r2SCAN+rVV10 predicts that LiAg₂SbS₃ in Cc has a density of 4.90 g/cm^3, an E_hull (compound itself excluded from the hull) of 23 meV atom⁻¹ and an E_coh of 3.34 eV per atom.

r2SCAN meta-GGA gives Th₂Ti₂Sb₂O₃ in I4/mmm (remark: the magnetic order is undecided) a maximum magnetic moment on an individual atom of 0.10 Bohr magnetons, a magnetisation μ_0M of 0.03 T, an absolute spin polarisation at the Fermi level of 25 % and a magnetic energy difference ΔE = E_other − E_FM (lowest-energy other order) of 1 meV per magnetic atom.

r2SCAN+U gives Na5V2F9 in Cm a calculated E_gap of 2.17 eV.

GGA-PBE predicts that GaTa₄P₄Te₄ in F-43m has a net magnetic moment μ of 0.00 μB per atom.

r2SCAN+rVV10 gives CsLi₂Bi in Pmmn an average volume per atom of 33.0 Å³ per atom.

r2SCAN+U gives NaNbF₆ in Fm-3m an average volume per atom of 18.2 Å³ per atom.

r2SCAN meta-GGA gives YbUTa₃Ge₄ in P2₁ (spin-paired calculation) a ΔH_f of -0.46 eV per atom.

r2SCAN+U gives Ba₃SrCo₄O₁₂ in Pmm2 a ΔH_f of -1.94 eV per atom.

r2SCAN+rVV10 predicts that In4BrCl3 in R3 has a net magnetic moment μ of 0.00 μB per atom.

r2SCAN meta-GGA gives ScGaAl₂O₆ in R3 a calculated E_gap of 5.47 eV.

HSE06 hybrid DFT gives Sr₂CdSb₂ in Cmc2₁ a calculated E_gap of 1.25 eV.

HSE06 hybrid DFT predicts that RhPS in P213 has a calculated minimum direct energy gap of 2.49 eV.

r2SCAN+rVV10 gives CsTiBr₄ in Cmcm an average volume per atom of 34.1 Å³ per atom.

r2SCAN meta-GGA predicts that YbCuGe in P6₃/mmc has a ΔH_f of -0.61 eV per atom.

r2SCAN meta-GGA gives MgNi₈ in I4/mmm a maximum magnetic moment on an individual atom of 0.68 Bohr magnetons, a magnetisation μ_0M of 0.55 T, an absolute spin polarisation at the Fermi level of 69 % and a magnetic energy difference ΔE = E_other − E_FM (lowest-energy other order) of 48 meV per magnetic atom.

a test of r2SCAN's magnetic order (no splitting calculated) gives monoclinic CuF₂ in P2₁/c an average altermagnetic spin splitting (HSE06) of 0.000 eV.